Computed values

[r2SCAN molecular dynamics] initially bare TiN(100), after 5.6 exchanges per nm² of N for O, one impact of a neutral 25 eV Ar atom, normal incidence, impact parameter 1.02 Å to a topmost O and 1.35 Å to Ti at 0.2 Å below the top, T = 0 K (remark: one trajectory, not a mean): largest depth attained by Ar along the inward normal from the uppermost host atom (negative above it) = -0.29 Å, minimum projectile–N distance along the trajectory = 2.93 Å, minimum projectile–O distance along the trajectory = 1.76 Å, minimum projectile–Ti distance along the trajectory = 1.75 Å, maximum recoil energy of any Ti target atom = 4.93 eV, maximum recoil energy of any N target atom = 0.77 eV
[r2SCAN molecular dynamics] amorphous SiO2 with a free OH surface concentration of 1.4 × 10¹⁴ cm⁻², one impact of a neutral 50 eV Ar atom, incidence angle 30° to the normal, impact parameters 1.65 Å (O, 0.6 Å below the top) and 1.90 Å (Si, 1.2 Å below the top), 0 K (remark: one trajectory, not a mean; a learned potential made the glass): largest depth attained by Ar along the inward normal from the uppermost host atom (negative above it) = 5.39 Å, minimum projectile–H distance along the trajectory = 2.90 Å, minimum projectile–O distance along the trajectory = 1.70 Å, minimum projectile–Si distance along the trajectory = 1.48 Å, maximum recoil energy of any O target atom = 5.62 eV, maximum recoil energy of any Si target atom = 7.12 eV
[r2SCAN molecular dynamics] initially clean buckled-dimer Si(100)-p(2×2) with 8.5 F atoms added per nm², one impact of a neutral 25 eV Ar atom, polar angle 0°, aim 0.1 Å from highest Si, trajectory clearing F at 1.4 Å above the top by 0.78 Å and Si at the top by 0.10 Å, T_slab = 0 K (remark: one trajectory, not a mean): largest depth attained by Ar along the inward normal from the uppermost host atom (negative above it) = -1.28 Å, minimum projectile–F distance along the trajectory = 1.63 Å, minimum projectile–Si distance along the trajectory = 1.98 Å, maximum recoil energy of any Si target atom = 3.72 eV, maximum recoil energy of any F target atom = 13.19 eV